Computed values

compound & case & functional & remark & spin-up RA product [fΩ m²] & specific resistance for spin-down electrons [fΩ m²] \\
\hline
Ni at the Σ3 (112)[1-10] symmetric tilt grain boundary in fcc Rh & substituting for Rh, 2.83 solute atoms per nm² & LDA + Landauer transport & the same calculation in r2SCAN missed its lab check on pure metals' clean boundaries; the functionals differ widely on the added resistance; what a magnetic solute adds depends strongly on the functional; the functionals differ on the solute's moment; may not be converged; its magnetic state is unsure & 0.819 & 0.819 \\
Co at the Σ7 (321)[-111] symmetric tilt grain boundary in fcc Cu & substituting for Cu, 1.05 solute atoms per nm² & LDA + Landauer transport & the same calculation in r2SCAN missed its lab check on pure metals' clean boundaries; the solute hardly binds there; the solute's site lies off the boundary plane; the functionals differ widely on the added resistance; what a magnetic solute adds depends strongly on the functional; may not be converged & 0.339 & 0.686 \\
Co substituting for Al at the Σ9 (221)[1-10] symmetric tilt grain boundary in CsCl-type RuAl & 1.25 solute atoms per nm² & PBEsol + Landauer transport & the same calculation in r2SCAN missed its lab check on pure metals' clean boundaries; what a magnetic solute adds depends strongly on the functional; the functionals differ on the solute's moment; may not be converged & 1.91 & 2.13 \\
(10-15)[1-210] symmetrical tilt boundary in hexagonal close-packed titanium & - & LDA + Landauer transport & the same calculation in r2SCAN missed its lab check; its magnetic state is unsure & 3.72 & 3.72 \\